pyrite-type MgTe$_2$ [#205]; r2SCAN+rVV10; E$_f$ -0.71 eV atom⁻¹
intermetallic Au$_2$InGa$_2$ [#194]; r2SCAN+rVV10; E$_f$ -0.25 eV atom⁻¹
alpha-Na2PtO3 [C2/c]; r2SCAN; E$_f$ -1.33 eV atom⁻¹
intermetallic Sr$_2$Au$_2$Sn [#127]; r2SCAN; E$_f$ -0.75 eV atom⁻¹
magnesium cadmium telluride (Mg$_4$CdTe$_5$) [#82]; HSEsol; E$_f$ -0.92 eV atom⁻¹
yttrium aluminum germanide (YAl$_3$Ge$_3$) [#148]; r2SCAN; E$_f$ -0.35 eV atom⁻¹
potassium aluminum fluoride (KAlF$_4$) [#127]; r2SCAN+rVV10; E$_f$ -3.70 eV atom⁻¹
CaTeO$_3$ [#4]; HSE06; E$_f$ -1.97 eV atom⁻¹ [lab value: CaTeO3 (phase not stated): formation enthalpy = -1123 kJ/mol]
intermetallic HoMn$_6$Sn$_6$ [#191]; r2SCAN; E$_f$ -0.19 eV atom⁻¹
thorium hafnium nitride (ThHf$_2$N$_4$) [#63]; HSE06; E$_f$ -1.76 eV atom⁻¹
Sr2GaGeN [P21/m]; r2SCAN; E$_f$ -0.81 eV atom⁻¹
intermetallic Er$_4$PtCd [#216]; r2SCAN; E$_f$ -0.70 eV atom⁻¹
yttrium copper sulfide (Y$_4$CuS$_3$) [#221]; HSE06; E$_f$ -1.65 eV atom⁻¹
LiLuTeS [#160]; r2SCAN; E$_f$ -1.72 eV atom⁻¹
Cu2ZnGeTe3Se [Cm]; r2SCAN+rVV10; E$_f$ -0.25 eV atom⁻¹
barium copper arsenide (BaCu$_4$As$_3$) [#123]; r2SCAN; E$_f$ -0.39 eV atom⁻¹
GeSe [Cmcm]; r2SCAN+rVV10; E$_f$ -0.16 eV atom⁻¹ [lab value: GeSe (Pnma): formation enthalpy = -50.3 kJ/mol, or -0.26066 eV/atom (298.15 K)]
lanthanum cobalt oxide (La$_4$Co$_3$O$_9$) [#62]; r2SCAN+U; E$_f$ -2.80 eV atom⁻¹
intermetallic Sc$_3$Mg$_8$ [#166]; r2SCAN+rVV10; E$_f$ -0.02 eV atom⁻¹
yttrium bismuth oxide (Y$_2$BiO$_2$) [#139]; r2SCAN+rVV10; E$_f$ -2.99 eV atom⁻¹
barium hafnium sulfide (BaHfS$_3$) [#194]; r2SCAN+rVV10; E$_f$ -2.10 eV atom⁻¹
Ag2Ga2SeS3 [C2]; HSE06; E$_f$ -0.62 eV atom⁻¹
potassium hafnium oxide (K$_2$HfO$_3$) [#193]; r2SCAN; E$_f$ -2.72 eV atom⁻¹
intermetallic Sc$_2$PtSn [#11]; r2SCAN; E$_f$ -1.04 eV atom⁻¹